We ran PW91 on the (11-20) surface of KNaI2 (space group R-3m) (9.4 Å film) and found that its valence band maximum below the vacuum level is 5.24 eV.
When a neutral W vacancy (site 3 of 4) in VW4Ge3Si7 (space group Cm) (30-atom cell) is calculated with GGA-PBEsol, the average outward displacement of the defect's nearest neighbors is -0.066 angstrom and the maximum host-atom displacement Δr_max is 0.168 angstrom.
When the (100) surface of TiGeO4 (space group Imm2) (5.6 Å film) is calculated with PET-OMat-S (machine-learned potential), the surface formation energy is 0.07 J m⁻².
When a neutral tellurium vacancy in trigonal tellurium (27-atom cell, from the pure elements) is calculated with PBE+D3(BJ) (remark: doubtful), the energy of formation is 0.79 eV. Experimentally, Te (P3121) has a vacancy formation energy of 0.8 eV (single crystal, approximate, from quenched-in acceptor concentration attributed to vacancies, quenching).